Calculated properties

With RPBE ΔSCF on r2SCAN+rVV10 geometries, we obtain for a C atom (bonded to H, N and 2 C; C-N 1.47 Å, C-C 1.52 Å) of gaseous 1,3-diisopropyltriazene (Htriaz) (isolated molecule) a C 1s binding energy (referenced to the vacuum level, calibrated to one measured line) of 290.86 eV and a C 1s XPS peak shift in binding energy, referenced to C with 4 bonded H neighbours in CH$_{4}$ vapour of 0.02 eV.
With r2SCAN+rVV10//rev-vdW-DF2, we obtain for dissociation of adsorbed Al(C$_{2}$H$_{5}$)$_{3}$I into Al(C$_{2}$H$_{5}$)$_{3}$* and I* on Al-terminated Al$_{3}$Ta(110) (remark: this method puts whole depositions too far uphill) a reaction energy with each species adsorbed separately of -0.61 eV.
Calculations on V_O defect in amorphous In-Zn oxide, In/Zn = 5/1 (174-atom sample no. 2) with r2SCAN (remark: a learned potential made the glass; not checked against measurements) yield an activation energy for long-range migration out of the deepest trap site, charge +2 of 1.06 eV.
Calculations on SrHfO$_{3}$ (perovskite) ((001) film at -1% biaxial strain, space group P21/m) with r2SCAN+rVV10 (remark: not checked against measurements) yield a strain energy relative to the unstrained cell of 14.0 meV per formula unit and an average in-plane stress (tensile positive) of -3.4 GPa.